Calculated properties

formula  space group  case  method  ΔE_f [eV/atom]
orthorhombic ScCr2Co  Pmma, #51  without spin polarization  r²SCAN  0.09
monoclinic Rh5As4P  P21/c, #14  -  r2SCAN+rVV10  -0.44
Al2RuO6  P321  -  r²SCAN  -2.16
monoclinic Bi2CoSnO6  C2/c, #15  -  r2SCAN+U+rVV10  -1.51
tetragonal VCr2Cu  P4/nmm, #129  -  r²SCAN  0.03
monoclinic FeGa2S5  P21, #4  -  r2SCAN+rVV10  -0.61
monoclinic NbPd3Te3  P21/m, #11  -  r2SCAN+rVV10  -0.41
trigonal SrScCoRuAg  P3m1, #156  -  r²SCAN  -0.15
trigonal MgBe2P2  P-3m1, #164  -  r²SCAN  -0.58
hexagonal KCuTe  P63/mmc, #194  -  optB86b-vdW  -0.60
orthorhombic ScVSi4  Amm2, #38  -  r²SCAN  -0.39
triclinic MgHf2TaN5  P1, #1  without spin polarization  r²SCAN  -1.57
hexagonal NaZnBi  P63mc, #186  -  r2SCAN+rVV10  -0.28
triclinic PtAu2O5  P-1, #2  -  r²SCAN  -0.23
La3CuO5  P21/m  -  r²SCAN  -3.13
rhombohedral LaCo6Si6  R-3m, #166  without spin polarization  r²SCAN  -0.27